Calculated properties

Formula & Space group & Case & Method & Remark & Result \\
\hline
CuSbN2 & I-42d & - & PET-OMAD-S (machine-learned potential) & - & ΔEf 0.49 eV atom⁻¹ \\
francium lutetium indium iodide (Fr2LuInI6) & Fm-3m & - & r²SCAN & - & ΔEf -1.58 eV atom⁻¹ \\
Pt2Zn2Ge & P-3m1 & - & BLYP & doubtful: it relaxed to a cell whose proportions differ from the given one's by over 8% & ΔEf -0.40 eV atom⁻¹ \\
NaCaLaBr6 & P3 & -0.75% biaxial strain in the (11-20) plane & HSE06+BSE & doubtful & binding energy of the lowest Q = 0 exciton 0.916 eV; lowest dipole-allowed exciton energy 4.199 eV; 589 nm refractive index with excitonic contributions included 2.139 \\